Simulation summary

Calculations on MgNiO2 (R-3m) (temperature: 300, grain: 20) with r²SCAN+U yield a relative weight of four-phonon processes in the scattering of heat-conducting phonons at 300 K (r2SCAN+U Boltzmann transport) of 6.0 % and a phonon mean free path at 50% cumulative lattice thermal conductivity at 300 K (BTE, r2SCAN+U) of 46.8 nm.
With r²SCAN+U, we obtain for Zn₂Mo₃O₈ (P6₃mc) a relative weight of four-phonon processes in the scattering of heat-conducting phonons at 300 K (r2SCAN+U Boltzmann transport) of 4.8 %.
With r²SCAN+U, we obtain for SmMoO₃ (Pnma) (temperature: 300) a relative weight of four-phonon processes in the scattering of heat-conducting phonons at 300 K (r2SCAN+U Boltzmann transport) of 15.0 % and a phonon mean free path at 50% cumulative lattice thermal conductivity at 300 K (BTE, r2SCAN+U) of 32.3 nm.
Calculations on FeF₄ (C2/c) (temperature: 300) with r²SCAN+U yield a relative weight of four-phonon processes in the scattering of heat-conducting phonons at 300 K (r2SCAN+U Boltzmann transport) of 23.4 % and a phonon mean free path at 50% cumulative lattice thermal conductivity at 300 K (BTE, r2SCAN+U) of 5.8 nm.
Calculations on Na₄NiO₃ (C2/m) with r²SCAN+U yield a relative weight of four-phonon processes in the scattering of heat-conducting phonons at 300 K (r2SCAN+U Boltzmann transport) of 11.0 %.
With r²SCAN+U, we obtain for Mg₃NiO₄ (P4/mmm) (temperature: 300, grain: 20) a relative weight of four-phonon processes in the scattering of heat-conducting phonons at 300 K (r2SCAN+U Boltzmann transport) of 5.6 % and a phonon mean free path at 50% cumulative lattice thermal conductivity at 300 K (BTE, r2SCAN+U) of 104.3 nm.
Calculations on CaV2O5 (Pmmn) (temperature: 300) with r²SCAN+U yield a relative weight of four-phonon processes in the scattering of heat-conducting phonons at 300 K (r2SCAN+U Boltzmann transport) of 7.1 % and a phonon mean free path at 50% cumulative lattice thermal conductivity at 300 K (BTE, r2SCAN+U) of 13.8 nm.
With r²SCAN+U, we obtain for ZnNi₃O₄ (Pm3̄m) (temperature: 300) a relative weight of four-phonon processes in the scattering of heat-conducting phonons at 300 K (r2SCAN+U Boltzmann transport) of 7.4 % and a phonon mean free path at 50% cumulative lattice thermal conductivity at 300 K (BTE, r2SCAN+U) of 270.2 nm.
Calculations on FeAl₃O₆ (R3) (temperature: 300) with r²SCAN+U yield a relative weight of four-phonon processes in the scattering of heat-conducting phonons at 300 K (r2SCAN+U Boltzmann transport) of 2.7 % and a phonon mean free path at 50% cumulative lattice thermal conductivity at 300 K (BTE, r2SCAN+U) of 68.4 nm.
Calculations on NaNiCr(PO₄)₂ (Cm) (temperature: 300) with r²SCAN+U yield a relative weight of four-phonon processes in the scattering of heat-conducting phonons at 300 K (r2SCAN+U Boltzmann transport) of 17.3 % and a phonon mean free path at 50% cumulative lattice thermal conductivity at 300 K (BTE, r2SCAN+U) of 26.1 nm.
Calculations on La3Co2NbO9 (P21/c) (temperature: 300) with r²SCAN+U yield a relative weight of four-phonon processes in the scattering of heat-conducting phonons at 300 K (r2SCAN+U Boltzmann transport) of 4.0 % and a phonon mean free path at 50% cumulative lattice thermal conductivity at 300 K (BTE, r2SCAN+U) of 40.0 nm.
Calculations on InMoO3 (R3c) (temperature: 300) with r²SCAN+U yield a relative weight of four-phonon processes in the scattering of heat-conducting phonons at 300 K (r2SCAN+U Boltzmann transport) of 3.7 % and a phonon mean free path at 50% cumulative lattice thermal conductivity at 300 K (BTE, r2SCAN+U) of 135.7 nm.
With r²SCAN+U, we obtain for TiTaO4 (P21/c) (temperature: 300) a relative weight of four-phonon processes in the scattering of heat-conducting phonons at 300 K (r2SCAN+U Boltzmann transport) of 9.2 % and a phonon mean free path at 50% cumulative lattice thermal conductivity at 300 K (BTE, r2SCAN+U) of 21.1 nm.
Calculations on RbCrV₃O₈ (Cm) (temperature: 300) with r²SCAN+U yield a relative weight of four-phonon processes in the scattering of heat-conducting phonons at 300 K (r2SCAN+U Boltzmann transport) of 7.3 % and a phonon mean free path at 50% cumulative lattice thermal conductivity at 300 K (BTE, r2SCAN+U) of 26.0 nm.
With r²SCAN+U, we obtain for BaCu₁₀O₆ (P4₂2₁2) (temperature: 300) a relative weight of four-phonon processes in the scattering of heat-conducting phonons at 300 K (r2SCAN+U Boltzmann transport) of 17.1 % and a phonon mean free path at 50% cumulative lattice thermal conductivity at 300 K (BTE, r2SCAN+U) of 6.9 nm.
With r²SCAN+U, we obtain for Mg₂Ni₃O₅ (P2₁/m) (temperature: 300) a relative weight of four-phonon processes in the scattering of heat-conducting phonons at 300 K (r2SCAN+U Boltzmann transport) of 4.1 % and a phonon mean free path at 50% cumulative lattice thermal conductivity at 300 K (BTE, r2SCAN+U) of 55.3 nm.